{"compound": "Sb2Te3", "space_group": "R-3m", "system": "2D sheet, 1-layer", "method": "LDA", "ionization potential (IP) [eV]": 5.2}
{"compound": "wurtzite AlN", "space_group": "P63mc", "system": "(11-20) surface, 4.7 Å film", "expt.": "AlN (P63mc): ionisation energy = 9.5 eV (air-exposed epitaxial film, unchanged after sputter and anneal, synchrotron ARUPS)", "method": "revPBE", "ionization potential (IP) [eV]": 5.2}
{"compound": "MoSeTe", "space_group": "P3m1", "system": "2D sheet, 1-layer", "method": "LDA", "remark": "doubtful", "ionization potential (IP) [eV]": 5.7}
{"compound": "In4AlP5", "space_group": "R3m", "system": "(11-20) face, 8.2 Å thick film", "method": "LAK", "ionization potential (IP) [eV]": 5.7}
{"compound": "PtS2", "space_group": "P-3m1", "system": "sheet, 1 layer", "method": "PBE+D3(BJ)", "ionization potential (IP) [eV]": 6.4}
{"compound": "Ga2AlAs3", "space_group": "Cmc21", "system": "(010) surface, 10.4 Å film", "method": "r2SCAN", "ionization potential (IP) [eV]": 5.3}
{"compound": "wurtzite MgO", "system": "(10-10) face, 14.3 Å thick film", "expt.": "MgO (Fm-3m): ionisation energy = 6.7 eV (MIES)", "method": "PW91", "ionization potential (IP) [eV]": 5.5}
{"compound": "MgGeSi2O6", "space_group": "R3", "system": "2D sheet, 1-layer", "method": "LDA", "remark": "doubtful", "ionization potential (IP) [eV]": 4.8}